* CsAuSe (Cmcm): r²SCAN net magnetic moment 0.00 μB/atom
* orthorhombic NiScSn (#62): r²SCAN net magnetic moment 0.00 μB/atom
* orthorhombic Cl₃FeK (#62): r2SCAN+rVV10 net magnetic moment 0.00 μB/atom
* orthorhombic O₄RbTl₂V (#44): r2SCAN+rVV10 net magnetic moment 0.00 μB/atom
* trigonal As₉Ce₂Ni₂Sn₇ (#164): r²SCAN (remark: the magnetic order is undecided) net magnetic moment 0.07 μB/atom
* hexagonal Cr₂MnSb₃ (#193): r²SCAN net magnetic moment 1.68 μB/atom
* Cs2CaH2Cl2 (I4/mmm): HSE06 net magnetic moment 0.00 μB/atom
* rhombohedral CuFeLa₂O₆ (#148): HSE06 net magnetic moment 0.30 μB/atom
* rhombohedral Au₃KTe₃Tl₂ (#167): r²SCAN net magnetic moment 0.00 μB/atom
* hexagonal Ge₃Sc₅ (#193): r²SCAN net magnetic moment 0.00 μB/atom
* Rb2LiCeF6 (Fm-3m): r2SCAN+U (remark: the magnetic order is undecided) net magnetic moment 0.10 μB/atom
* monoclinic AsF₆NS₂ (#12): rev-vdW-DF2 net magnetic moment 0.00 μB/atom